Formula & Space group & System & Method & Result \\
\hline
Fe5GaAl2 & I4/mmm & - & r2SCAN meta-GGA & magnetisation 1.40 T; size of the spin polarisation at Fermi level 44 % \\
tetragonal Ag2BeSiTe4 & I-4, tetragonal & - & r2SCAN+rVV10, harmonic & lowest optical phonon at Γ (negative if imaginary) by r2SCAN 29 cm⁻¹; highest phonon at Γ without the LO shift by r2SCAN 438 cm⁻¹; lowest phonon among the waves that double the cell (negative if imaginary) by r2SCAN 30 cm⁻¹; most imaginary phonon (negative, or 0 if there is none) by r2SCAN 0 cm⁻¹; top of the phonon spectrum by r2SCAN 455 cm⁻¹; mean phonon frequency by r2SCAN 168 cm⁻¹ \\
orthorhombic NbGaSi & Cmcm, orthorhombic & - & anisotropic Eliashberg theory in r2SCAN & superconducting temperature by anisotropic Eliashberg theory in r2SCAN, with any correction for spin-orbit coupling 0.0 K \\
BaGa2Sb2O7 & R32 & gap: HSE06, wavelength: 589, thickness: 500 & an independent-particle absorption spectrum (r2SCAN, shifted to HSE06's gap) & theoretical height of the onset of absorption above the band gap 0.26 eV; refractive index at 589 nm 1.87; birefringence at 589 nm 0.094 \\
trigonal RbK2Ho(PO4)2 & P-3m1, trigonal & - & r2SCAN, of the electrons alone, at long wavelengths & birefringence 0.019; refractive index 1.621 \\
orthorhombic Ag5Al3 & Amm2, orthorhombic & - & r2SCAN meta-GGA & net magnetic moment 0.00 μB per atom \\
SrZr4Te8 & C2/m & - & r2SCAN+rVV10 & density 5.51 g/cm³; energy above competing phases 44 meV/atom; cohesive energy 4.71 eV/atom; states at Fermi level 0.42 per eV per atom \\
rhombohedral Zr6N & R-3, rhombohedral & - & r2SCAN meta-GGA & density 6.46 g/cm³; energy above competing phases 4 meV/atom; cohesive energy 6.15 eV/atom; states at Fermi level 0.74 per eV per atom \\
orthorhombic BaCdGa4O8 & Imm2, orthorhombic & - & HSEsol & volume 13.3 Å³ per atom \\
monoclinic TlAgTe3 & C2/c, monoclinic & - & r2SCAN meta-GGA & volume 33.4 Å³ per atom \\
rhombohedral FeCo3Ge(01-15) & R3m, rhombohedral & - & r2SCAN meta-GGA & surface energy 1.90 J/m² \\
hexagonal SrGaGe & P63/mmc, hexagonal & - & r2SCAN+rVV10 & volume 24.5 Å³ per atom \\
tetragonal rubidium perrhenate(213) & I41/a, tetragonal & - & r2SCAN+rVV10 & surface energy 0.34 J/m² \\
rhombohedral CdGa4Sb4Se & R3m, rhombohedral & - & HSE06+D3 & volume 27.7 Å³ per atom \\
tetragonal lithium pyrosilicate(001) & P-421m, tetragonal & - & r2SCAN meta-GGA & surface energy 0.50 J/m² \\
tetragonal MgMnPF & P4/nmm, tetragonal & - & r2SCAN meta-GGA & net magnetic moment 0.00 μB per atom \\